Computed values

## Sr3HgSb2O9 [P-3m1]
GGA-PBEsol results
volume: 14.2 Å^3/atom

## SrMnAlIn2 [P4/mmm]
PET-OMat-S (machine-learned potential) results
remark: not the ground state
volume: 24.3 Å^3/atom